First-principles data

compound; system; theory; remark; ⟨ECoN⟩ of Ti; ⟨d_bond⟩ of Ti [Å]; ⟨q_Bader⟩ of Ti [e]; mean change in the vectors of bonds distant from the dopant sites [Å]
a free-standing (111) film of 6 cation layers cut from monoclinic (P21/c) Hf0.5Zr0.5O2; Hf and Zr in alternate planes, bare, doped with 1 Ti for Hf per 49 Å² cell, dopants in the second cation layer; r2SCAN+rVV10; not checked against measurements; 5.5; 1.982; 2.34; 0.01